First-principles data

Hf4PdCu (P4/mmm); DFT-r2SCAN; V/N: 18.9 Å3/atom